With PBE, we obtain for HfZr3Pt4Ge4 (No. 215) (remark: doubtful: it includes the strain energy of another functional's geometry) a ΔH_mix relative to ZrPtGe (F-43m) and HfPtGe (F-43m) of -0.814 meV/atom. Calculations on HfZrPt2Ge2 (No. 115) with PBEsol yield a ΔH_mix relative to ZrPtGe (F-43m) and HfPtGe (F-43m) of -0.372 meV/atom.